Simulation summary

hybrid DFT (HSE06) predicts that a monovacancy in diamond-cubic germanium (space group Fd$\bar{3}$m) (at the measured lattice, charge -3, spin 1/2, about C1 symmetry, nucleus: Ge with 4 Ge at 2.46 to 2.52 Å, 5.63 Å from the atom with the most spin) (remark: probably depends on the cell's size; sensitive to the k-mesh; the isotropic part lacks core polarization) has a ⁷³Ge Fermi contact hyperfine interaction of -7.04 MHz and a b(⁷³Ge) (hyperfine tensor with A∥ = a + 2b) of -0.99 MHz.
DFT (r2SCAN) gives the Ru–vacancy pair moving on the Cu sublattice in fcc copper (path: the lowest for long-range travel) a migration barrier of 1.22 eV.
optB88-vdW//rev-vdW-DF2 predicts that adsorbed [Ru(acac)2] on the (10$\bar{1}$1) surface of ruthenium (acac: acetylacetonate) (remark: the same calculation in rev-vdW-DF2 missed its lab check) has a reaction energy to form it from solid ruthenium and gaseous CH$_{4}$, H$_{2}$O and H$_{2}$ of 7.51 eV.
transition-state theory on r2SCAN+rVV10 predicts that MoCl5 adsorbed on a full inhibitor layer of butylphosphonic acid (bound by BuPO3H2 + OH* → PC4H10O3* + H2O; 4.7 per nm²), less one molecule per cell, on amorphous Ta2O5 with 4.7 OH per nm² (1.27 nm² cell, gas at 10 Pa) (remark: not checked against measurements; one patch of a glass that a learned potential made; the reference layer relaxed to a lower form; the slab has a lower form; with estimated vibrations) has a base-10 logarithm of the equilibrium fractional coverage of the intact adsorbate at 400 °C, without reactions of -4.4.
scalar-relativistic PBE0 predicts that a pair of neutral Si and Ar atoms in vacuum (lowest electronic state found, classical scattering, repulsive part of the potential, vs. center-of-mass energy) (remark: not checked against measurements) has a MTCS at 100 eV of 3.35 Å², a MTCS at 300 eV of 1.77 Å², a MTCS at 1000 eV of 0.766 Å² and a MTCS at 3000 eV of 0.322 Å².
a collision-limit estimate on ωB97M(2)//PBE0-D3(BJ) with Lindemann falloff gives the gas-phase reaction Al(N(CH3)2)2(CH3O) → Al(N(CH3)2)2 + CH3O (remark: not checked against measurements) a log10(k$_{max}$ / s⁻¹) at 300 °C in 100 Pa N$_{2}$, with k$_{max}$ an upper bound on the rate constant of -24.8.
CCSD(T)//ωB97X-D3(BJ) predicts that the gas-phase dissociative ionization e⁻ + BCl(OtBu) → B(OtBu)⁺ (as loosely held pieces) + Cl + 2 e⁻ (remark: not checked against measurements) has a thermodynamic threshold (T = 0 K) of 11.31 eV.
DD-r2SCAN gives a pair made of the H interstitial and a substitutional Sb atom in diamond cubic silicon (total magnetization (μB): 0 for q = +2, 1 for q = +1) (remark: one charge is never the lowest (negative U); the pair isn't bound at some charges; such values missed their lab check) a vertical emission energy for recombination of a conduction band electron with the defect in charge state +2 of 0.51 eV, a vertical electron photoionization energy of the defect in charge state +1 of 0.63 eV, a vertical PL energy, valence band hole captured by the defect at q = +1 of 0.51 eV and a Franck-Condon photoionization energy for hole release from charge +2 of 0.64 eV.
HISS gives a single N-for-O substitution in a low-density model of amorphous InGaZnO$_{4}$ at 5.53 g/cm³ (where the host O had bonds of 1.98 Å to Zn and 2.15, 2.40 and 2.40 Å to In, Fermi level at the bottom of the conduction band, with respect to 1/2 N$_{2}$ and 1/2 O$_{2}$) (remark: a learned potential made the glass; not checked against measurements, and a related check on crystals missed; a single hole may be bound too weakly; one site in one model) a defect formation energy, q = 0 of 4.71 eV.
r2SCAN on r2SCAN+rVV10 geometries predicts that the reaction Si-O + NH3 → Si-NH2 + H-O of one molecule with one Si-O bond in porous organosilicate glass (SiCOH) with two methyl groups to three Si (modelled as Si27C18O45H54) (at one 1.62 Å bond picked as typical, with the attacked Si bonded to 3 O and 1 C, and the leaving O to 2 Si at an angle of 152° to the bond) (remark: the same calculation in r2SCAN+rVV10 missed its lab check on reaction energies; the glass is a bond-switching model) has a ΔE$_{r}$ with respect to the isolated gas molecule and the empty glass host (exothermic if < 0) of 0.78 eV.
DD-PBE0 on HSE06 geometries gives a pair made of a Ga vacancy and a substitutional As impurity at the N site in α-gallium nitride (charge -2, spin 1/2, about Cs symmetry, nucleus: Ga with 4 N at 1.94 to 1.95 Å, 5.41 Å from the atom with the most spin, mean of 2 alike) (remark: the isotropic part lacks core polarization) a Fermi contact term for ⁶⁹Ga of 14.2 MHz and an axial hyperfine coupling constant b of ⁶⁹Ga (with A∥ = a + 2b) of 1.46 MHz.
r2SCAN on r2SCAN+rVV10 geometries predicts that the reaction Ti-O + H2O → Ti-OH + H-O of one molecule with one Ti-O bond in glassy TiO$_{2}$ (one bond chosen as representative, 1.77 Å long, coordination 6 O at the attacked Ti and 2 Ti at the leaving O, angle at that O 155°) (remark: barely checked against measurements; a learned potential made the glass; other bonds change too; probably about 0.2 eV too low, to judge by coupled cluster on molecules; the search is unsure in glasses with a metal; includes the molecule's move from another atom, where it may react more easily; the attacked bond doesn't fully break) has a transition-state energy above the molecule's lowest state beside the bond of 0.84 eV.
ωB97X-D3(BJ) predicts that gaseous Zn(OH)2⁺ (doublet, cation of: dihydroxozinc) has a shortest Zn–O bond length (central atom to ligand) of 1.729 Å, a center-to-ligand d$_{max}$(Zn–O) of 1.893 Å and an O-Zn-O bond angle of 175 deg.
ωB97M-V/SMD//B3LYP-D4 with 12 explicit outer waters gives the formation of [Hf(CO$_{3}$)(OH)$_{2}$(H$_{2}$O)$_{3}$] from [Hf(OH)$_{4}$(H$_{2}$O)$_{2}$], HCO$_{3}$⁻ and H⁺ in aqueous solution with release of H$_{2}$O (ligand, in any protonation state: carbonate) (remark: not checked against measurements, and ωB97M-V/SMD's mean absolute error on binding constants is 1.8 log units) a logarithmic equilibrium constant log K at 25 °C of 10.6 and a standard reaction Gibbs energy at 25 °C of -60.6 kJ/mol.
optB88-vdW//rev-vdW-DF2 gives CO/NbSi$_{2}$(10$\bar{1}$2) adlayer system with Si termination (1.53 nm² surface supercell) (remark: not checked against measurements; the surface itself rearranges; at best metastable in rev-vdW-DF2; a forced packing, past saturation) an average binding energy per adsorbate at 13.7 per nm², with negative meaning bound of -0.56 eV.
CCSD(T) with measured sublimation enthalpies predicts that RhH(CO)$_{4}$(g) + 9/2 O$_{3}$(g) = Rh(s) + 4 CO$_{2}$(g) + 9/2 O$_{2}$(g) + 1/2 H$_{2}$O(g) has a reaction enthalpy ΔH at T = 298 K of -18.53 eV.
r2SCAN-D4//ωB97X-D3(BJ) gives the gas-phase dissociation GaCl3(NMe3) → GaCl3 + NMe3 (remark: not checked against measurements) a bond strength (BDE, 0 K) of 1.65 eV.
RPBE at r2SCAN's lattice gives the N interstitial in diamond (carbon) (charge +1, C2 but nearly C2v symmetry, local vibrational mode: the 2nd highest of 3, mostly of atoms other than the defect's N) a harm. freq. of 1549 1/cm.
BEEF-vdW on rescaled rev-vdW-DF2 geometries gives the I_Al defect 5.5 Å beneath the Al-terminated (110) surface of γ-TiAl (orientation given in four-atom-cell notation) (remark: the same calculation in rev-vdW-DF2 missed its lab check on pure metals) an I-for-Al substitutional energy with μ(I) = E(HI, gas) − ½E(H$_{2}$, gas) and μ(Al) = E(solid Al) per atom of 2.64 eV.
harmonic transition-state theory on RPBE//rev-vdW-DF2 gives *AlHBr → *AlH + *Br over Mo(110) (remark: a bond is so stretched that an adsorbate may be little more than its pieces; no saddle, as the path falls straight to the products) a decadic logarithm of the forward rate coefficient in s⁻¹ at 200 °C of 11.8, a decadic logarithm of the forward rate coefficient in s⁻¹ at 300 °C of 12.0 and a decadic logarithm of the forward rate coefficient in s⁻¹ at 400 °C of 12.1.
HSE06 (relaxed in HSE06) gives interstitial H in amorphous In-Ga-Zn oxide (In:Ga:Zn = 1:1:4) (156-atom sample no. 6, Fermi level at the conduction band minimum, against ½H2) (remark: a learned potential made the glass; the activation energy is too high, to judge by measurements) an E$_{f}$ + E$_{m}$ (lowest formation energy, long-range migration barrier), q = +1 of 0.29 eV.
transition-state theory on ωB97M-V//r2SCAN+rVV10 gives the reaction O-H* + HfCp2Cl2 → O-Hf(C5H5)Cl2* + CpH (HfCp2Cl2 = dichlorobis(cyclopentadienyl)hafnium) at a full inhibitor layer of aniline (bound by aniline + OH* → C6H6N* + H2O; 4.2 per nm²) on amorphous HfO$_{2}$ film surface with an areal OH density of 6.7/nm² (1.19 nm² slab cell, gas phase at 10 Pa) (remark: not checked against measurements; from a constrained structure, not a true saddle; one patch of a glass that a learned potential made; the final products' energy is unknown; with estimated vibrations) a log10 of net reaction events per site per second at 150 °C, disregarding competing reactions of -59.4, a log10 of net reaction events per site per second at 250 °C, disregarding competing reactions of -48.5 and a log10 of net reaction events per site per second at 350 °C, disregarding competing reactions of -41.1.
HSE06 (relaxed in HSE06) predicts that H_i in a-In-Ga-Zn-O (In:Ga:Zn = 2:2:1) (remark: a learned potential made the glass; not checked against measurements; the RPA puts such levels lower in energy) has a standard deviation across samples of the (+1/-1) charge transition level, using the most stable site for each charge state (hydride only for charge -1) of 0.12 eV.
r2SCAN with spin–orbit coupling + Boltzmann transport with a constant mean free path predicts that C15 YRh$_{2}$ (r2SCAN-relaxed structure) (remark: the same calculation in r2SCAN missed its lab check) has a weak-field ordinary Hall coefficient at 295 K of 2.34 ×10⁻¹⁰ m³/C.